Calculated properties

Formula; Symmetry; Functional; Rate of change of the band gap with pressure [meV/GPa]; Calculated volumetric deformation potential of the energy gap [eV]; Calculated derivative of the smallest direct gap with respect to ln V [eV]; d ln μ/d ln V of the magnetic moment μ; Bulk modulus of elasticity [GPa]
rhombohedral Ni4SrO8; R-3m, No. 166; r2SCAN+U; -13.9; 1.35; 1.35; -0.13; 96.6